Th2AsO2I [P4mm, tetragonal] by DFT (PBEsol) => shear modulus (Hill average) 45.69 GPa, Young's modulus (Hill average) 101.3 GPa, elastic constant C11 162.5 GPa, elastic constant C12 20.20 GPa, elastic constant C13 19.32 GPa
ZnCaO2 [P-4m2, tetragonal] by SevenNet-l3i5 (machine-learned potential) => shear modulus (Hill average) 24.06 GPa, Young's modulus (Hill average) 66.60 GPa, elastic constant C11 153.7 GPa, elastic constant C12 61.00 GPa, elastic constant C13 87.54 GPa, elastic constant C33 97.15 GPa
NbTiCP [R3m, rhombohedral] by PET-OMat-S (machine-learned potential) => shear modulus (Hill average) 112.3 GPa, Young's modulus (Hill average) 281.8 GPa, elastic constant C11 330.6 GPa, elastic constant C12 106.4 GPa, elastic constant C13 132.3 GPa, elastic constant C33 321.5 GPa
Al3Ti2C4 [P6_3/mmc, hexagonal] by MACE-MPA-0 (machine-learned potential) => shear modulus (Hill average) 127.3 GPa, Young's modulus (Hill average) 319.8 GPa, elastic constant C11 427.4 GPa, elastic constant C12 182.5 GPa, elastic constant C13 118.8 GPa, elastic constant C33 314.2 GPa
zinc-blende Si0.5Ge0.5 [F-43m, cubic], at a pressure of 4 GPa by r2SCAN meta-GGA => shear modulus (Hill average) 66.50 GPa, Young's modulus (Hill average) 163.8 GPa, elastic constant C11 167.3 GPa, elastic constant C12 68.83 GPa, elastic constant C44 81.32 GPa
HfGe2SiO8 [Cmm2] by PET-OMat-S (machine-learned potential) => shear modulus (Hill average) 123.8 GPa, Young's modulus (Hill average) 311.9 GPa
SnBrI [P3m1], on the lattice of PbBrI by DFT-LDA => shear modulus (Hill average) 8.25 GPa, Young's modulus (Hill average) 21.04 GPa, elastic constant C11 32.57 GPa, elastic constant C12 9.81 GPa, elastic constant C13 10.24 GPa
Mg4SiGe [P4/mmm] by r2SCAN meta-GGA => shear modulus (Hill average) 50.52 GPa, Young's modulus (Hill average) 117.4 GPa, elastic constant C11 125.2 GPa, elastic constant C12 24.99 GPa, elastic constant C13 23.22 GPa
Sr2TiMnO6 [P4/mmm] by CHGNet 0.3.0 (machine-learned potential) (remark: not the ground state) => shear modulus (Hill average) 73.04 GPa, Young's modulus (Hill average) 185.6 GPa, elastic constant C11 213.4 GPa, elastic constant C12 95.10 GPa, elastic constant C13 88.55 GPa, elastic constant C33 244.9 GPa
Al7P6As [R3m, rhombohedral] by GFN1-xTB (tight binding) => shear modulus (Hill average) 36.47 GPa, Young's modulus (Hill average) 92.97 GPa, elastic constant C11 125.1 GPa, elastic constant C12 44.66 GPa, elastic constant C13 36.52 GPa, elastic constant C33 133.6 GPa
ScN [P6_3/mmc, hexagonal], relaxed from the NiAs structure type by DFT (PBE) => shear modulus (Hill average) 120.6 GPa, Young's modulus (Hill average) 297.4 GPa, energy relative to the rocksalt structure 335.4 meV/atom, Poisson's ratio (Hill average) 0.232, longitudinal speed of sound in a polycrystal 9.176 km/s, transverse speed of sound in a polycrystal 5.418 km/s
MoSiC2 [P-4m2] by SevenNet-0 (machine-learned potential) => shear modulus (Hill average) 36.66 GPa, Young's modulus (Hill average) 103.2 GPa, elastic constant C11 305.8 GPa, elastic constant C12 98.23 GPa, elastic constant C13 164.8 GPa, elastic constant C33 222.6 GPa
NbZr6GeO16 [C2, monoclinic] by MACE-MPA-0 (machine-learned potential) => shear modulus (Hill average) 33.53 GPa, Young's modulus (Hill average) 95.25 GPa, Poisson's ratio (Hill average) 0.420, longitudinal speed of sound in a polycrystal 6.458 km/s, transverse speed of sound in a polycrystal 2.395 km/s, elastic Debye temperature 358.9 K
cubic SnCsBr3 by DFT-LDA => shear modulus (Hill average) 10.31 GPa, Young's modulus (Hill average) 27.79 GPa, elastic constant C11 70.68 GPa, elastic constant C12 10.38 GPa, elastic constant C44 4.02 GPa, Poisson's ratio (Hill average) 0.348
CrNiO4 [Pnma, orthorhombic] by SevenNet-0 (machine-learned potential) => shear modulus (Hill average) 18.33 GPa, Young's modulus (Hill average) 41.67 GPa, Poisson's ratio (Hill average) 0.137, longitudinal speed of sound in a polycrystal 3.387 km/s, transverse speed of sound in a polycrystal 2.197 km/s, elastic Debye temperature 307.2 K
ordered CdSe0.8Te0.2 [I-4m2, tetragonal] by PET-MAD-S 1.6 (machine-learned potential) => shear modulus (Hill average) 15.55 GPa, Young's modulus (Hill average) 41.85 GPa, elastic constant C11 70.74 GPa, elastic constant C12 26.63 GPa, elastic constant C13 39.10 GPa, elastic constant C33 56.18 GPa
AlGa4InP6 [R3, rhombohedral] by GFN1-xTB (tight binding) => shear modulus (Hill average) 36.44 GPa, Young's modulus (Hill average) 93.42 GPa, elastic constant C11 124.3 GPa, elastic constant C12 50.23 GPa, elastic constant C13 36.70 GPa, elastic constant C33 146.4 GPa
Mn2Co5Pt [P4/mmm] by PET-OMat-S (machine-learned potential) => shear modulus (Hill average) 118.7 GPa, Young's modulus (Hill average) 284.4 GPa, elastic constant C11 368.9 GPa, elastic constant C12 26.44 GPa, elastic constant C13 101.7 GPa, elastic constant C33 225.7 GPa
Pt3PdGeSi [Pmma, orthorhombic] by MACE-MPA-0 (machine-learned potential) => shear modulus (Hill average) 19.54 GPa, Young's modulus (Hill average) 56.59 GPa, Poisson's ratio (Hill average) 0.448, longitudinal speed of sound in a polycrystal 3.803 km/s, transverse speed of sound in a polycrystal 1.166 km/s, elastic Debye temperature 159.4 K
Zn3SeTe2 [I-4m2] by r2SCAN meta-GGA => shear modulus (Hill average) 27.15 GPa, Young's modulus (Hill average) 69.80 GPa, elastic constant C11 97.79 GPa, elastic constant C12 23.69 GPa, elastic constant C13 42.54 GPa
BaSrZr2O6 [Pmm2] by DFT (PBEsol) => shear modulus (Hill average) 81.01 GPa, Young's modulus (Hill average) 206.8 GPa, Poisson's ratio (Hill average) 0.277, longitudinal speed of sound in a polycrystal 6.717 km/s, transverse speed of sound in a polycrystal 3.733 km/s
FeSi-type RuSi [P213] by DFT-LDA => shear modulus (Hill average) 110.6 GPa, Young's modulus (Hill average) 287.2 GPa, elastic constant C11 334.4 GPa, elastic constant C12 188.5 GPa, elastic constant C44 146.3 GPa
SmZnSi [P4/nmm] by MACE-MPA-0 (machine-learned potential) => shear modulus (Hill average) 45.11 GPa, Young's modulus (Hill average) 112.8 GPa, elastic constant C11 127.1 GPa, elastic constant C12 45.85 GPa, elastic constant C13 48.60 GPa, elastic constant C33 139.7 GPa
ordered InSb0.25As0.75 [P-43m, cubic] by DFT (PBE) => shear modulus (Hill average) 22.76 GPa, Young's modulus (Hill average) 58.68 GPa, elastic constant C11 66.99 GPa, elastic constant C12 36.00 GPa, elastic constant C44 29.46 GPa, Poisson's ratio (Hill average) 0.289
YIn5N6 [P31m, trigonal] by PET-MAD-S 1.6 (machine-learned potential) => shear modulus (Hill average) 47.90 GPa, Young's modulus (Hill average) 128.0 GPa, elastic constant C11 202.8 GPa, elastic constant C12 106.4 GPa, elastic constant C13 94.45 GPa, elastic constant C33 179.2 GPa
Mg [Fm-3m] by PET-OMat-S (machine-learned potential) => shear modulus (Hill average) 12.10 GPa, Young's modulus (Hill average) 31.65 GPa, energy relative to the R-3m structure 7.97 meV/atom, Poisson's ratio (Hill average) 0.308, longitudinal speed of sound in a polycrystal 4.972 km/s, transverse speed of sound in a polycrystal 2.617 km/s [expt.: Mg (P63/mmc): Young's modulus 45 GPa (soft), Poisson's ratio 0.291 (293 K, isotropic aggregate), transverse speed of sound 3163 m/s, or 3.163 km/s (293 K); Mg (hcp, P63/mmc): shear modulus 17.3 GPa (polycrystal), longitudinal speed of sound 5797 m/s (polycrystal)]
Ga3P2As [P3m1, trigonal] by MACE-MPA-0 (machine-learned potential) => shear modulus (Hill average) 41.27 GPa, Young's modulus (Hill average) 105.2 GPa, elastic constant C11 138.3 GPa, elastic constant C12 50.37 GPa, elastic constant C13 43.48 GPa, elastic constant C33 146.2 GPa
Au2CuIn [Pmmm] by PET-OMat-S (machine-learned potential) => shear modulus (Hill average) 19.53 GPa, Young's modulus (Hill average) 55.13 GPa, Poisson's ratio (Hill average) 0.412, longitudinal speed of sound in a polycrystal 3.093 km/s, transverse speed of sound in a polycrystal 1.198 km/s, elastic Debye temperature 155.9 K
Sc4AsN3 [Cm, monoclinic] by PET-MAD-S 1.6 (machine-learned potential) => shear modulus (Hill average) 25.62 GPa, Young's modulus (Hill average) 69.52 GPa, Poisson's ratio (Hill average) 0.357, longitudinal speed of sound in a polycrystal 5.655 km/s, transverse speed of sound in a polycrystal 2.669 km/s, elastic Debye temperature 346.9 K
LuY3O6 [R3, rhombohedral] by MACE-MPA-0 (machine-learned potential) => shear modulus (Hill average) 64.22 GPa, Young's modulus (Hill average) 167.1 GPa, elastic constant C11 251.2 GPa, elastic constant C12 126.9 GPa, elastic constant C13 87.49 GPa, elastic constant C33 183.5 GPa
Ni3FeB3 [Cc, monoclinic] by SevenNet-l3i5 (machine-learned potential) => shear modulus (Hill average) 74.15 GPa, Young's modulus (Hill average) 200.0 GPa
In3As2Sb [P3m1, trigonal] by r2SCAN meta-GGA => shear modulus (Hill average) 25.74 GPa, Young's modulus (Hill average) 66.16 GPa, elastic constant C11 90.06 GPa, elastic constant C12 34.18 GPa, elastic constant C13 28.61 GPa, elastic constant C33 99.27 GPa